LDA predicts that TlPF6 [R-3m] (+0.8% biaxial strain in the (0001) plane) has an E_strain of 0.248 meV atom⁻¹ and a mean in-plane stress σ_∥ (positive = tensile) of 0.536 GPa.
GFN1-xTB (tight binding) gives δ′-Ti2N [I41/amd] (-3% biaxial strain in the (100) plane, other dimensions held) an E_strain of 28.95 meV atom⁻¹ and a mean in-plane stress σ_∥ (positive = tensile) of -14.13 GPa.
CHGNet 0.3.0 (machine-learned potential) predicts that FeNi2Te4 [C2/m, No. 12] (ε_biax = +3% in the (001) plane) has an E_strain of 6.989 meV atom⁻¹ and a mean in-plane stress σ_∥ (positive = tensile) of 1.699 GPa.
PBEsol gives Sn2Si3Ge5 [R3m] (+1.5% shear strain between [0001] and [1-100]) an E_strain of 0.638 meV atom⁻¹ and a shearing stress (τ) of 0.565 GPa.
EAM (force field) predicts that PtAu4 [I4/m, No. 87] (ε_biax = -1.5% in the (100) plane) has an E_strain of 3.542 meV atom⁻¹ and a mean in-plane stress σ_∥ (positive = tensile) of -2.259 GPa.
PET-OMAD-S (machine-learned potential) gives PdSn2 [Fm-3m, No. 225] (-1.5% strain applied along the [001] axis) an E_strain of 0.991 meV atom⁻¹ and a σ (uniaxial, tension positive) of -0.946 GPa.
LDA predicts that LiO [C2/m] (-3.6% uniaxial strain along [010]) has an E_strain of 3.375 meV atom⁻¹ and a σ (uniaxial, tension positive) of -3.258 GPa.
PET-OMAD-S (machine-learned potential) gives Heusler TiCu2Al (ε_biax = +1% in the (110) plane) an E_strain of 2.011 meV atom⁻¹ and a mean in-plane stress σ_∥ (positive = tensile) of 2.395 GPa.
SevenNet-l3i5 (machine-learned potential) gives Ca4N2ClI [R-3m] (+2.4% biaxial strain in the (11-20) plane) an E_strain of 7.708 meV atom⁻¹ and a mean in-plane stress σ_∥ (positive = tensile) of 2.325 GPa.
SevenNet-0 (machine-learned potential) predicts that delafossite ScCuO2 [R-3m, No. 166] (-0.8% strain applied along the [1-100] axis) has an E_strain of 0.368 meV atom⁻¹ and a σ (uniaxial, tension positive) of -1.120 GPa.
r2SCAN gives lime (calcium oxide) (+1.5% strain applied along the [110] axis) an E_strain of 1.755 meV atom⁻¹ and a σ (uniaxial, tension positive) of 2.861 GPa.
r2SCAN predicts that anhydrite (CaSO4) [Cmcm] (+0.8% uniaxial strain along [100]) has an E_strain of 0.311 meV atom⁻¹ and a σ (uniaxial, tension positive) of 0.970 GPa.
SevenNet-l3i5+D3(BJ) (machine-learned potential) predicts that Zn3S2Se [R3m] (+4.5% biaxial strain in the (0001) plane, other dimensions held) has an E_strain of 39.20 meV atom⁻¹ and a mean in-plane stress σ_∥ (positive = tensile) of 6.118 GPa.
MACE-MPA-0 (machine-learned potential) gives In3Ga2P2Sb3 [C2, No. 5] (ε_biax = -0.8% in the (010) plane) an E_strain of 0.731 meV atom⁻¹ and a mean in-plane stress σ_∥ (positive = tensile) of -0.501 GPa.
MACE-MPA-0 (machine-learned potential) predicts that Rb3RhH6 [Fm-3m, No. 225] (uniaxial ε_[110] = -2.4%, ε_⊥ = 0) has an E_strain of 1.406 meV atom⁻¹ and a σ (uniaxial, tension positive) of -1.221 GPa.
HSE06 gives Ti3Mo2Si2C7 [R3m, No. 160] (under biaxial strain of -2.25% in the (0001) plane, other dimensions fixed) an E_strain of 19.43 meV atom⁻¹ and a mean in-plane stress σ_∥ (positive = tensile) of -12.07 GPa.
PBEsol gives β-BaHfP2O8 (ε_biax = +1.5% in the (0001) plane) an E_strain of 4.606 meV atom⁻¹ and a mean in-plane stress σ_∥ (positive = tensile) of 3.263 GPa.
r2SCAN predicts that niobium diphosphide (NbP2) [C2/m, No. 12] (under biaxial strain of +1% in the (001) plane, other dimensions fixed) has an E_strain of 3.698 meV atom⁻¹ and a mean in-plane stress σ_∥ (positive = tensile) of 3.621 GPa.
MS0 predicts that CsBrF2 [R-3m, No. 166] (ε_biax = +0.75% in the (0001) plane) has an E_strain of -0.011 meV atom⁻¹ and a mean in-plane stress σ_∥ (positive = tensile) of 0.195 GPa.
PBEsol gives Zn6S2TeSe3 [P1] (-0.75% uniaxial strain along [001]) an E_strain of 0.318 meV atom⁻¹ and a σ (uniaxial, tension positive) of -0.610 GPa.
r2SCAN predicts that wurtzite AlN [P63mc] (+1.5% shear strain between [0001] and [1-100]) has an E_strain of 0.901 meV atom⁻¹ and a shearing stress (τ) of 1.859 GPa.
MACE-MPA-0 (machine-learned potential) gives Ga4NP2Sb [P3m1, No. 156] (-1% strain applied along the [1-100] axis) an E_strain of 0.305 meV atom⁻¹ and a σ (uniaxial, tension positive) of -0.512 GPa.
PET-MAD-S 1.6 (machine-learned potential) gives NbIr3 [Pm-3m] (+1% uniaxial strain along [110]) an E_strain of 2.306 meV atom⁻¹ and a σ (uniaxial, tension positive) of 4.837 GPa.
PET-OMat-S (machine-learned potential) gives beryllium oxide (BeO) [P42/mnm, No. 136] (ε_biax = +2% in the (110) plane) an E_strain of 8.094 meV atom⁻¹ and a mean in-plane stress σ_∥ (positive = tensile) of 8.599 GPa.
HSE06 predicts that Ga2PN [P4/mmm] (+2.4% biaxial strain in the (001) plane) (remark: doubtful) has an E_strain of 12.56 meV atom⁻¹.
HSE12s gives CuZnAs [P63mc] (+0.8% biaxial strain in the (11-20) plane) an E_strain of 0.872 meV atom⁻¹ and a mean in-plane stress σ_∥ (positive = tensile) of 0.915 GPa.
r²SCAN+D3(BJ) gives HfZrTi2S8 [P3m1, No. 156] (-2% strain applied along the [11-20] axis) an E_strain of 3.854 meV atom⁻¹ and a σ (uniaxial, tension positive) of -3.008 GPa.
r²SCAN+D3(BJ) gives LaCu2BiO2Se2 [P4mm, No. 99] (ε_biax = +0.5% in the (100) plane) an E_strain of 0.420 meV atom⁻¹ and a mean in-plane stress σ_∥ (positive = tensile) of 0.771 GPa.
PBEsol predicts that Cd5ZnSeS3Te2 [Cm, No. 8] (under biaxial strain of -3% in the (010) plane, other dimensions fixed) has an E_strain of 19.31 meV atom⁻¹ and a mean in-plane stress σ_∥ (positive = tensile) of -3.994 GPa.
LDA gives Ge2SeTe [R3m, No. 160] (+3% strain applied along the [1-100] axis) an E_strain of 4.130 meV atom⁻¹ and a σ (uniaxial, tension positive) of 1.789 GPa.
HSE06 gives BC8 silicon (ε_biax = +0.5% in the (111) plane) an E_strain of 0.552 meV atom⁻¹ and a mean in-plane stress σ_∥ (positive = tensile) of 1.037 GPa.
PET-OMAD-S (machine-learned potential) gives Sc2S2Te [Immm, No. 71] (under biaxial strain of +4.5% in the (100) plane, other dimensions fixed) an E_strain of 34.97 meV atom⁻¹ and a mean in-plane stress σ_∥ (positive = tensile) of 4.607 GPa.